DFT results

gas-phase reaction NbF4(OtBu) → NbF4 + OtBu / PBE0-D3(BJ) / length of the Nb-O bond to the dissociating ligand before dissociation 1.806 Å / total Wiberg-Mayer bond order to the leaving ligand 1.19 / relaxed force constant of the bond that breaks 463 N/m / sum of Bader atomic charges over the leaving ligand in the reactant -0.43 e / bond snapping energy (electronic, unrelaxed fragments) 493 kJ/mol